Computed values

| Formula | Space group | System | Method | N(E) within ~0.2 eV of EF [states/eV per atom] |
|---|---|---|---|---|
| Ge5Si3C2 | R3m | - | PBE | 0.124 |
| hexagonal Ir-Ag-Ga compound IrAgGa6 | P-6m2 | at 2 GPa | PBE | 0.391 |